Simulation summary

Crystal; Symmetry; System; Method; Remark; Result
Pb; I4₁/amd, no. 141; -; LDA (VWN); doubtful; average Fermi velocity 11.65 10⁵ m/s
breithauptite (NiSb); P6₃/mmc, no. 194; -1.5% uniaxial strain along [0001]; DFT-PBEsol; -; "bulk resistivity × MFP, basal plane 8.787 10⁻¹⁶ Ω m²; bulk resistivity × MFP, c direction 10.18 10⁻¹⁶ Ω m²; strain energy Es 1.937 meV per atom; uniaxial tensile stress (negative in compression) -2.254 GPa"